Computed values

According to LDA, TiSiC2 (P3m1) (+1% biaxial strain in the (0001) plane) has a ΔE vs. the undeformed cell of 1.838 meV per atom and an avg. in-plane stress (+ = tension) of 2.796 GPa.

According to rigid-ion Morse (force field), Sr2ZrTiO6 (No. 87) (+0.75% biaxial strain in the (100) plane) has a ΔE vs. the undeformed cell of 1.455 meV per atom and an avg. in-plane stress (+ = tension) of 2.351 GPa.

At the MACE-MPA-0 (machine-learned potential) level, iron aluminate (No. 227) (-2% uniaxial strain along [110]) shows a ΔE vs. the undeformed cell of 2.525 meV per atom and a longitudinal stress in uniaxial tension (+) or compression (−) of -4.090 GPa.

According to rev-vdW-DF2, h-boron nitride (No. 194) (+1% biaxial strain in the (0001) plane) has a ΔE vs. the undeformed cell of 5.696 meV per atom and an avg. in-plane stress (+ = tension) of 10.29 GPa.

According to PBE, a sheet of GaS (-0.5% uniaxial strain in its plane, at right angles to a shortest lattice vector) has a ΔE vs. the undeformed cell of 0.221 meV per atom and a uniaxial membrane stress (negative in compression) of -0.367 N/m.

According to PBE, WMoO6 (No. 35) (+2% uniaxial strain along [100], other dimensions held) has a ΔE vs. the undeformed cell of 3.119 meV per atom and a longitudinal stress in uniaxial tension (+) or compression (−) of 3.752 GPa.

At the MACE-MPA-0 (machine-learned potential) level, Mg3MnTe4 (No. 115) (+2.25% biaxial strain in the (001) plane, other dimensions held) shows a ΔE vs. the undeformed cell of 8.043 meV per atom and an avg. in-plane stress (+ = tension) of 1.613 GPa.

At the PET-OMAD-S (machine-learned potential) level, TaTiC2 (No. 166) (-2.4% uniaxial strain along [1-100]) shows a ΔE vs. the undeformed cell of 7.111 meV per atom and a longitudinal stress in uniaxial tension (+) or compression (−) of -9.341 GPa.

According to PET-OMAD-S+D3(BJ) (machine-learned potential), alpha-silicon nitride (+3% biaxial strain in the (0001) plane) has a ΔE vs. the undeformed cell of 26.62 meV per atom and an avg. in-plane stress (+ = tension) of 13.33 GPa.

At the GFN1-xTB (tight binding) level, Ti4C3N (Pm-3m) (+3% uniaxial strain along [001]) shows a ΔE vs. the undeformed cell of 9.028 meV per atom and a longitudinal stress in uniaxial tension (+) or compression (−) of 9.318 GPa.

According to PET-MAD-S 1.6 (machine-learned potential), Sc4InN5 (No. 166) (+3% biaxial strain in the (0001) plane) has a ΔE vs. the undeformed cell of 28.14 meV per atom and an avg. in-plane stress (+ = tension) of 12.33 GPa.

At the AM05 level, IGZO (No. 160) (+2% uniaxial strain along [11-20]) shows a ΔE vs. the undeformed cell of 2.116 meV per atom and a longitudinal stress in uniaxial tension (+) or compression (−) of 2.750 GPa.

At the MEAM (force field) level, hexagonal close-packed titanium (+0.5% biaxial strain in the (0001) plane) shows a ΔE vs. the undeformed cell of 0.515 meV per atom and an avg. in-plane stress (+ = tension) of 0.927 GPa.

According to PET-OMat-S (machine-learned potential), CoAgCuAl (No. 119) (-1% biaxial strain in the (001) plane) has a ΔE vs. the undeformed cell of 1.173 meV per atom and an avg. in-plane stress (+ = tension) of -1.423 GPa.

At the PET-OMat-S+D3(BJ) (machine-learned potential) level, Bi2TeSe (No. 156) (+1% biaxial strain in the (0001) plane) shows a ΔE vs. the undeformed cell of 1.119 meV per atom and an avg. in-plane stress (+ = tension) of 0.520 GPa.

At the PBEsol level, Ag2Li2Ta3NbO12 (R3) (+1.6% biaxial strain in the (0001) plane) shows a ΔE vs. the undeformed cell of 3.507 meV per atom and an avg. in-plane stress (+ = tension) of 3.329 GPa.

At the MACE-MPA-0+D3(BJ) (machine-learned potential) level, NaMnAs (No. 129) (+2.4% biaxial strain in the (110) plane) shows a ΔE vs. the undeformed cell of 5.576 meV per atom and an avg. in-plane stress (+ = tension) of 1.927 GPa.

According to SevenNet-l3i5 (machine-learned potential), Cu2SiO4 (I41/amd) (+2.4% biaxial strain in the (001) plane, other dimensions held) has a ΔE vs. the undeformed cell of 16.90 meV per atom and an avg. in-plane stress (+ = tension) of 9.751 GPa.

At the PBE level, HfWO4 (No. 7) (-1.5% biaxial strain in the (100) plane) shows a ΔE vs. the undeformed cell of 5.823 meV per atom and an avg. in-plane stress (+ = tension) of -4.787 GPa.

At the PBEsol level, stannite-type CZTSe (+0.75% biaxial strain in the (100) plane) shows a ΔE vs. the undeformed cell of 0.509 meV per atom and an avg. in-plane stress (+ = tension) of 0.510 GPa.

According to PET-OMat-S (machine-learned potential), Pt4GeSi3 (No. 6) (-1.2% uniaxial strain along [100]) has a ΔE vs. the undeformed cell of 0.737 meV per atom and a longitudinal stress in uniaxial tension (+) or compression (−) of -1.264 GPa.

At the PET-OMat-S (machine-learned potential) level, Mo2Fe (Fmmm) (+2% uniaxial strain along [001]) shows a ΔE vs. the undeformed cell of 3.087 meV per atom and a longitudinal stress in uniaxial tension (+) or compression (−) of 3.525 GPa.

According to CHGNet 0.3.0 (machine-learned potential), zinc-blende indium antimonide (-0.5% uniaxial strain along [001]) has a ΔE vs. the undeformed cell of -0.004 meV per atom and a longitudinal stress in uniaxial tension (+) or compression (−) of 0.009 GPa.

According to MACE-MPA-0 (machine-learned potential), Ga2NP (No. 156) (-0.5% biaxial strain in the (0001) plane) has a ΔE vs. the undeformed cell of 0.322 meV per atom and an avg. in-plane stress (+ = tension) of -0.642 GPa.

At the PET-OMat-S (machine-learned potential) level, Mn2IrCu (No. 47) (+1.2% uniaxial strain along [100]) shows a ΔE vs. the undeformed cell of 1.085 meV per atom and a longitudinal stress in uniaxial tension (+) or compression (−) of 2.221 GPa.

At the Tersoff (force field) level, SiGe7 (No. 156) (-4.5% uniaxial strain along [0001], other dimensions held) shows a ΔE vs. the undeformed cell of 25.07 meV per atom and a longitudinal stress in uniaxial tension (+) or compression (−) of -8.241 GPa.

According to SCAN, Ba2CaMoO6 (Fm-3m) (-1.5% biaxial strain in the (001) plane) has a ΔE vs. the undeformed cell of 6.460 meV per atom and an avg. in-plane stress (+ = tension) of -4.461 GPa.

According to LDA, zinc-blende cadmium sulfide (No. 216) (-1.5% biaxial strain in the (001) plane) has a ΔE vs. the undeformed cell of 2.216 meV per atom and an avg. in-plane stress (+ = tension) of -0.768 GPa.

At the PBEsol level, tetragonal ruthenium sesquisilicide (+1.5% biaxial strain in the (001) plane) shows a ΔE vs. the undeformed cell of 7.329 meV per atom and an avg. in-plane stress (+ = tension) of 5.748 GPa.

At the r2SCAN+rVV10 level, Sn5Ge3O8 (No. 44) (+2.25% biaxial strain in the (001) plane) shows a ΔE vs. the undeformed cell of 10.22 meV per atom and an avg. in-plane stress (+ = tension) of 4.409 GPa.

At the GFN1-xTB (tight binding) level, Ti3VC2N2 (Cm) (-2.4% biaxial strain in the (001) plane) shows a ΔE vs. the undeformed cell of 14.37 meV per atom and an avg. in-plane stress (+ = tension) of -11.49 GPa.

According to PBEsol, silica (No. 33) (+3.6% uniaxial strain along [001]) has a ΔE vs. the undeformed cell of 3.171 meV per atom and a longitudinal stress in uniaxial tension (+) or compression (−) of 2.115 GPa.